First-principles data

Q: What does DD-PBE0 on HSE06 geometries give for Ca_Al in α-alumina (space group R3̄c) (charge 0, spin 1/2, about C1 symmetry, nucleus: Al with 6 O at 1.84 to 2.00 Å, 1.87 Å from the atom with the most spin)?
A: The local spin population from Voronoi analysis is -0.002 electrons.

Task: estimate the PBEsol on HSE06 geometries result for Ta on Hf's site next to Y on Hf's site in monoclinic HfO2 (space group P21/c) (charge +1, spin 1/2, about C1 symmetry, nucleus: Hf with 7 O at 2.06 to 2.18 Å, 2.15 Å from the atom with the most spin).
Answer: local spin population from Voronoi analysis -0.011 electrons

Q: What does r²SCAN on HSE06 geometries give for the (Nᵢ–Nᵢ) defect complex in w-aluminum nitride (charge -1, spin 1/2, about C1 symmetry, nucleus: Al with 5 N at 1.90 to 2.00 Å, 1.91 Å from the atom with the most spin)?
A: The local spin population from Voronoi analysis is 0.007 electrons.

Q: What does r²SCAN on HSE06 geometries give for C on As's site next to a vacancy of As in zinc-blende GaAs (space group F-43m) (charge +1, spin 1/2, about Cs symmetry, nucleus: C with 4 Ga at 1.98 to 2.08 Å, part of the defect, 6.28 Å from the atom with the most spin) (remark: this charge is never the stable one)?
A: The local spin population from Voronoi analysis is 0.002 electrons.

Q: What does DD-PBE0 on HSE06 geometries give for the (As_Si–Be_Si) defect complex in 4H-silicon carbide (4H polytype, charge 0, spin 1/2, on the hexagonal site of Si and the quasi-cubic site of Si, about C1 symmetry, nucleus: Si with 4 C at 1.86 to 1.90 Å, 1.86 Å from the atom with the most spin, the highest in isotropic coupling's size of 3 such)?
A: The local spin population from Voronoi analysis is 0.007 electrons.

Q: What does HSE06 give for a vacancy of P next to interstitial H in zinc-blende GaP (space group F-43m) (charge +1, spin 1/2, about Cs symmetry, nucleus: P with 4 Ga at 2.35 to 2.38 Å, 2.37 Å from the atom with the most spin, mean of 2 alike) (remark: this charge is never the stable one)?
A: The local spin population from Voronoi analysis is 0.029 electrons, the PAW-sphere s spin population of the atom is 0.002 electrons, the N_p↑ − N_p↓ in the atom's PAW sphere is 0.009 electrons and the integrated d spin density inside the atomic PAW sphere is 0.002 electrons.

Q: What does DD-PBE0 on HSE06 geometries give for Sb on Hf's site in HfSiO4 (space group I41/amd) (charge 0, spin 1/2, about D2d symmetry, nucleus: Hf with 8 O at 2.11 to 2.26 Å, 6.59 Å from the atom with the most spin, mean of 4 alike) (remark: this charge is never the stable one)?
A: The local spin population from Voronoi analysis is 0.001 electrons.

Q: What does r²SCAN on HSE06 geometries give for Ga on Si's site next to interstitial Mn in diamond cubic Si (space group Fd-3m) (charge 0, spin 2, about Cs symmetry, nucleus: Mn with 9 Si at 2.45 to 2.80 Å and 1 Ga at 2.49 Å, part of the defect and with the most spin)?
A: The local spin population from Voronoi analysis is 3.619 electrons.

Task: estimate the HSE06 result for Ir_Si in quartz (silica) (space group P3₂21) (charge -2, spin 1/2, about C1 symmetry, nucleus: Si with 4 O at 1.58 to 1.65 Å, 2.96 Å from the atom with the most spin).
Answer: local spin population from Voronoi analysis -0.002 electrons and PAW-sphere s spin population of the atom 0.001 electrons

Q: What does HSE06 give for Pd on Zr's site in monoclinic ZrO2 (space group P21/c) (charge +2, spin 1, about C1 symmetry, nucleus: Zr with 7 O at 2.03 to 2.33 Å, 2.33 Å from the atom with the most spin) (remark: a lower, rearranged state exists)?
A: The local spin population from Voronoi analysis is -0.021 electrons, the PAW-sphere s spin population of the atom is -0.004 electrons, the N_p↑ − N_p↓ in the atom's PAW sphere is -0.001 electrons and the integrated d spin density inside the atomic PAW sphere is -0.015 electrons.

Task: estimate the HSE06 result for the (Sn_In–V_P) defect complex in ZB indium phosphide (charge +1, spin 1/2, about Cs symmetry, nucleus: In with 4 P at 2.55 to 2.57 Å, 7.22 Å from the atom with the most spin) (remark: this charge is never the stable one).
Answer: local spin population from Voronoi analysis 0.006 electrons, PAW-sphere s spin population of the atom 0.002 electrons, N_p↑ − N_p↓ in the atom's PAW sphere 0.003 electrons and integrated d spin density inside the atomic PAW sphere 0.001 electrons

Task: estimate the HSE06 result for the (Al_La–Hᵢ) defect complex in hexagonal lanthanum oxide (space group P3̄m1) (charge 0, spin 1/2, about C1 symmetry, nucleus: La with 7 O at 2.33 to 2.92 Å, 3.74 Å from the atom with the most spin) (remark: this charge is never the stable one; the cell is far too small for this state).
Answer: local spin population from Voronoi analysis 0.111 electrons, PAW-sphere s spin population of the atom 0.001 electrons, N_p↑ − N_p↓ in the atom's PAW sphere 0.004 electrons, integrated d spin density inside the atomic PAW sphere 0.046 electrons and N_f↑ − N_f↓ in the atom's PAW sphere 0.008 electrons

Q: What does DD-PBE0 on HSE06 geometries give for Pt_Ge in alpha-germanium (at the measured lattice, charge -1, spin 1/2, about Cs symmetry, nucleus: Ge with 1 Pt at 2.37 Å and 3 Ge at 2.40 to 2.49 Å, 2.37 Å from the atom with the most spin) (remark: sensitive to the k-mesh)?
A: The local spin population from Voronoi analysis is 0.006 electrons.

Q: What does DD-PBE0 on HSE06 geometries give for N on O's site next to a vacancy of Y in cubic Y2O3 (space group Ia-3) (charge -1, spin 1/2, on the Y site with 6 O at a mean 2.28 Å, about C1 symmetry, nucleus: Y with 5 O at 2.14 to 2.29 Å, 3.48 Å from the atom with the most spin) (remark: this charge is never the stable one)?
A: The local spin population from Voronoi analysis is 0.005 electrons.

Q: What does PBEsol on HSE06 geometries give for Ni_B in zinc-blende boron nitride (charge -1, spin 1, about Cs symmetry, nucleus: Ni with 4 N at 1.81 to 1.82 Å, part of the defect and with the most spin)?
A: The local spin population from Voronoi analysis is 1.261 electrons.

Q: What does r²SCAN on HSE06 geometries give for the (Fe_Ga–Li_Ga) defect complex in hexagonal gallium nitride (charge -2, spin 5/2, about Cs symmetry, nucleus: Fe with 4 N at 1.88 to 2.02 Å, part of the defect and with the most spin)?
A: The local spin population from Voronoi analysis is 3.966 electrons.

Q: What does r²SCAN on HSE06 geometries give for the (Sr_Hf–Sr_Hf) defect complex in HZO (HfZrO₄) (space group Pc) (polar orthorhombic phase, Hf and Zr in alternate (001) planes, charge -1, spin 1/2, about C1 symmetry, nucleus: Hf with 7 O at 2.03 to 2.22 Å, 2.11 Å from the atom with the most spin) (remark: this charge is never the stable one)?
A: The local spin population from Voronoi analysis is -0.012 electrons.

Q: What does PBEsol on HSE06 geometries give for Ag on Zn's site next to In on Zn's site in wurtzite ZnO (space group P63mc) (charge +1, spin 1/2, about C1 symmetry, nucleus: Ag with 4 O at 2.06 to 2.38 Å, part of the defect and with the most spin)?
A: The local spin population from Voronoi analysis is 0.332 electrons.